{"formula": "Al(Me-amd)(C2H5)2* dissociation into Al(Me-amd)(C2H5)* and C2H5* on Al/Sc-terminated Al3Sc(111)", "case": "Me-amd: N,N'-dimethylacetamidinate", "xc": "harmonic transition-state theory on RPBE//rev-vdW-DF2", "log10 of the backward rate constant in s⁻¹ (300 °C, per site at unit coverages)": 2.5, "log10 of the reaction probability per collision from the gas (300 °C)": -18.1}